DFT results

We ran DFT-r2SCAN on Pt2PdB (Cmcm) and found that its Re(ε) at 633 nm is -6.7 and its ε_2 at 633 nm is 21. We ran DFT-r2SCAN on IrSr2N2 (I4/mmm) and found that its bulk modulus is 77 GPa. We ran DFT-r2SCAN on HfNiRhPd (Pmmm) and found that its theoretical VBM–CBM gap is 0.00 eV. We ran DFT-r2SCAN on GaAu14Mg (P4/mmm) and found that its reflectance at a wavelength of 450 nm is 49 %, its reflectance at a wavelength of 550 nm is 60 %, its reflectance at a wavelength of 633 nm is 79 % and its reflectance at a wavelength of 650 nm is 82 %.